Computed values

- Si-terminated NbSi2(10-12) slab with adsorbed cyclo[CH(SiI2)CHCHCHCH]: rev-vdW-DF2 (remark: a bond is so stretched that an adsorbate may be little more than its pieces; some starts fell apart, so it may be short-lived) shortest I–Si bond length between adsorbate and surface 2.67 Å, shortest I–Nb bond length between adsorbate and surface 3.10 Å, shortest Si–Nb bond length between adsorbate and surface 2.56 Å, minimum Si(ads)-Si(surf) bond distance 2.76 Å, shortest C–Si bond length between adsorbate and surface 1.97 Å, shortest C–Nb bond length between adsorbate and surface 2.79 Å
- I2 on the Ni/Si-terminated (111) surface of NiSi: rev-vdW-DF2 (remark: some starts fell apart, so it may be short-lived) shortest I–Si bond length between adsorbate and surface 2.78 Å, shortest I–Ni bond length between adsorbate and surface 2.85 Å, d(I–I) in the adsorbate 2.95 Å
- atomic iodine on the cobalt/silicon-terminated CoSi(100) surface precovered with oxygen at 7.7 atoms/nm², 1.17 nm² surface supercell: rev-vdW-DF2 (remark: the surface itself rearranges; the layer rearranges into a lower form than its reference; the layer has a lower arrangement that the search missed) shortest I–Si bond length between adsorbate and surface 2.62 Å, shortest I–Co bond length between adsorbate and surface 2.65 Å
- SiF2I2 on MnP-type RhSi(011), Si-terminated, in the b < a < c axis setting: rev-vdW-DF2 shortest I–Si bond length between adsorbate and surface 3.13 Å, shortest I–Rh bond length between adsorbate and surface 2.90 Å, d(F–Si) in the adsorbate 1.59 Å, longest intra-adsorbate Si-I bond length 2.48 Å
- atomic I adsorbed on Si-terminated tetragonal MoSi2(112): rev-vdW-DF2 shortest I–Si bond length between adsorbate and surface 2.52 Å